| Formula | System | Method | Remark | C_Q(⁶⁷Zn) [MHz] |
|---|---|---|---|---|
| low-density a-InGaZnO₄ model with ρ = 5.53 g·cm⁻³ | Zn atom (bonded to 4 O; 3.59 Å from the defect) at an O vacancy (charge 0; the missing O was bonded to 2 In and 2 Zn; nearest metals In at 1.6 Å, In at 1.9 Å, Zn at 2.4 Å, Zn at 3.1 Å and Ga at 3.6 Å) | LAK on r2SCAN geometries | such values missed their lab check; a learned potential made the glass | 37.5 |